DFT results

r²SCAN+rVV10 run on one H₂ molecule on freestanding 1H-MoS₂ monolayer with a Mo-centred vacancy complex that removes all six bonded S (remark: r2SCAN+rVV10 missed its lab check on the few such cases measured; the empty opening is metastable; the gas bonds to the opening on its way, and may stay there; the molecule splits and forms again on the way; the molecule can also react with the sheet) finished: potential energy at the permeation saddle point relative to infinite gas–sheet separation = 0.155 eV, permeation barrier height E(TS) − E(physisorbed) = 0.209 eV